According to PET-OMat-S (machine-learned potential), MnFe2Pt3 (P4/mmm) (remark: not the ground state; without LO-TO splitting) has an ω<sub>max</sub>(Γ) of 201 cm-1. At the MACE-MPA-0 (machine-learned potential) level, YCd<sub>2</sub>SbO<sub>6</sub> (R3) (remark: without LO-TO splitting) shows an ω<sub>max</sub>(Γ) of 669 cm-1. According to PET-MAD-S 1.6+D3(BJ) (machine-learned potential), WAlO<sub>4</sub> (C2/m) (+3% shear strain between [100] and [010]) (remark: without LO-TO splitting) has an ω<sub>max</sub>(Γ) of 899 cm-1. At the DFT-HSE06 level, YAgSeS (P3m1) (remark: without LO-TO splitting) shows an ω<sub>max</sub>(Γ) of 325 cm-1. At the PET-MAD-S 1.6 (machine-learned potential) level, Cu<sub>2</sub>In (Cmcm) (remark: without LO-TO splitting) shows an ω<sub>max</sub>(Γ) of 204 cm-1. At the PET-MAD-S 1.6 (machine-learned potential) level, monoclinic MgHg2TeSSe (P21) (remark: without LO-TO splitting) shows an ω<sub>max</sub>(Γ) of 326 cm-1. At the DFT-PBEsol level, CrMoNi<sub>8</sub> (P4/m) (remark: without LO-TO splitting) shows an ω<sub>max</sub>(Γ) of 283 cm-1. According to PET-OMAD-S (machine-learned potential), WMoSiGe<sub>3</sub> (Amm2) (remark: without LO-TO splitting) has an ω<sub>max</sub>(Γ) of 331 cm-1. According to DFT-r2SCAN, MnGeN<sub>2</sub> (P6<sub>3</sub>/mmc) (on the lattice of CoGeN2) (remark: without LO-TO splitting) has an ω<sub>max</sub>(Γ) of 845 cm-1. According to DFT-HSE06, ZnCd<sub>2</sub>Se<sub>3</sub> (P3m1) (remark: without LO-TO splitting) has an ω<sub>max</sub>(Γ) of 231 cm-1. According to DFT-HSE06, VGeO<sub>4</sub> (I-4) (-2% uniaxial strain along [001]) (remark: without LO-TO splitting) has an ω<sub>max</sub>(Γ) of 967 cm-1. At the DFT-HSE06 level, Rh<sub>2</sub>CuIn<sub>3</sub> (Cmmm) (remark: without LO-TO splitting) shows an ω<sub>max</sub>(Γ) of 193 cm-1.